Computed values

Task: estimate the DFT (r2SCAN) result for NdIrSi₃ (neodymium iridium silicide) [I4mm, No. 107] (remark: 4f moments left out).
Answer: magnetic moment per atom 0.0 μB/atom

Q: What does r²SCAN (Freysoldt) give for V_O3 (threefold site) adjacent to Ta and La in HfO₂ with Δμ(O) = −2 eV?
A: The thermal depth of the first trapped electron is 1.78 eV, the optical trap depth of the first electron is 2.97 eV, the effective correlation energy U is 0.428 eV and the binding energy E_bind is 1.36 eV.